Calculated properties

TeO2 [C2], +3% biaxial strain in the (100) plane, other dimensions held by PET-OMAD-S+D3(BJ) (machine-learned potential) (remark: doubtful: it relaxed to a cell whose proportions differ from the given one's by over 8%) => energy relative to the unstrained cell 9.330 meV/atom, mean in-plane stress, positive in tension 3.280 GPa
Pd2In3 [P-3m1], -0.8% biaxial strain in the (0001) plane by r2SCAN meta-GGA (remark: doubtful: the k-mesh, or the interpolation on it, may be too coarse) => energy relative to the unstrained cell 1.244 meV/atom, mean in-plane stress, positive in tension -1.404 GPa
Cs3K2AgSb2 [R-3m], -4.5% biaxial strain in the (0001) plane by DFT (PBEsol) => energy relative to the unstrained cell 22.71 meV/atom, mean in-plane stress, positive in tension -2.209 GPa
sphalerite-type CdSe, +2% biaxial strain in the (110) plane by PET-MAD-S 1.6 (machine-learned potential) => energy relative to the unstrained cell 5.199 meV/atom, mean in-plane stress, positive in tension 1.471 GPa
chalcostibite CuSbS2, -2.4% biaxial strain in the (100) plane by DFT (PBEsol) => energy relative to the unstrained cell 10.37 meV/atom, mean in-plane stress, positive in tension -3.583 GPa
Cd2Mg2SeTe3 [P3m1], +4.5% shear strain between [1-100] and [11-20] by DFT (PBEsol) => energy relative to the unstrained cell 2.566 meV/atom, shear stress 0.572 GPa
Sn5GeSi4C2 [Cm], -1% biaxial strain in the (001) plane by HSE06 hybrid DFT => energy relative to the unstrained cell 2.735 meV/atom, mean in-plane stress, positive in tension -2.058 GPa
SrNbNO2 [I4cm], +1% uniaxial strain along [110] by SevenNet-l3i5+D3(BJ) (machine-learned potential) => energy relative to the unstrained cell 0.895 meV/atom, uniaxial stress, positive in tension 2.135 GPa